{"formula": "ZnBi2F8", "sg": "C2/m", "case": "(010) surface, 11.0 Å film", "xc": "PBEsol", "surface energy per unit area [J m-2]": 0.38}
{"formula": "AgPt4(001) slab", "sg": "C2/m", "case": "film thickness 17.9 Å", "xc": "PBEsol", "surface energy per unit area [J m-2]": 2.30}
{"formula": "YCaSeS(11-20) slab", "sg": "R3m", "case": "film thickness 9.9 Å", "xc": "r2SCAN", "surface energy per unit area [J m-2]": 1.02}
{"formula": "La3Bi2S", "sg": "P-3m1", "case": "(11-20) surface, 8.9 Å film", "xc": "HISS", "remark": "doubtful", "electron work function [eV]": 3.24}
{"formula": "PdRuP", "sg": "F-43m", "xc": "PBEsol", "density of electronic states g(E) within roughly 0.2 eV on either side of the Fermi level [states/eV per atom]": 0.394, "Fermi velocity averaged over the Fermi surface [10⁵ m/s]": 7.148, "G_Hill [GPa]": 93.42, "Hill Young's modulus EH [GPa]": 247.6, "C11 [GPa]": 466.1, "C12 [GPa]": 121.2}
{"formula": "CsBrF6", "sg": "R-3", "xc": "B1WC", "calculated energy band gap [eV]": 5.43}
{"formula": "La6CoZn2", "sg": "P-62m", "case": "Cd substituting for Zn, 1 in 6", "xc": "r2SCAN", "lattice parameter a [Å]": 8.834, "length of lattice vector c [Å]": 3.812, "average distance from the dopant site to its 11 nearest neighbors [Å]": 3.482, "relative change in mean atomic volume [%]": 1.011}
{"formula": "ZnCu5O8", "sg": "F-43m", "xc": "N12", "density of electronic states g(E) within roughly 0.4 eV on either side of the Fermi level [states/eV per atom]": 0.630, "spin polarisation of the electronic states near the Fermi level [%]": 32.13, "maximum local spin moment [Bohr magnetons]": 0.632}
{"formula": "Sc9SbGe6", "sg": "P-31m", "case": "distant pair", "xc": "HSE06", "density of electronic states g(E) within roughly 0.4 eV on either side of the Fermi level [states/eV per atom]": 0.460}
{"formula": "Sc6GeS5", "sg": "C2/m", "case": "P_S center (site 3 of 3), 1-in-20 replacement", "xc": "PBEsol", "substitution energy [eV]": 0.65}
{"formula": "CuAgP2Se2", "sg": "Pmc21", "xc": "WC", "density of electronic states g(E) within roughly 0.4 eV on either side of the Fermi level [states/eV per atom]": 0.192}
{"formula": "double perovskite NbInSr2O6", "sg": "P21/c", "case": "Ge_Nb center, 1-in-4 replacement", "xc": "r2SCAN", "substitution energy [eV]": 6.64}
{"formula": "Mg2Pd", "sg": "I4/mcm", "case": "(100) surface, 9.5 Å film", "xc": "HSE06", "calculated energy band gap [eV]": 0.00}
{"formula": "IrRh3", "sg": "I4/mmm", "case": "Mn substituting for Rh (site 1 of 2), 1 in 24", "xc": "PBEsol", "remark": "doubtful", "substitution energy [eV]": -0.42}
{"formula": "SnInSb(11-20) slab", "sg": "R3m", "case": "film thickness 8.5 Å", "xc": "r2SCAN", "electron work function [eV]": 4.42}
{"formula": "SnCoF6(10-10) slab", "sg": "R-3", "case": "film thickness 7.6 Å", "xc": "PBEsol", "electron affinity χ [eV]": 6.38}